Calculated properties

Pd₂AuCuSn₄ [P-3m1]
functional: mBEEF
mean atomic volume: 20 Å³/atom

Cu₂GaAlS₄ [I-4], ε_[110] = +3%, uniaxial
functional: DFT-PBEsol
mean atomic volume: 18 Å³/atom